Calculated properties

Q: What does r²SCAN give for NNbTc (P4/nmm, no. 129) (spin-unpolarized)?
A: The heat of formation is -0.9 eV per atom.

Task: estimate the r²SCAN+U result for Ge$_{2}$MoO$_{6}$ (P4$_{2}$/mnm, no. 136).
Answer: heat of formation -1.9 eV per atom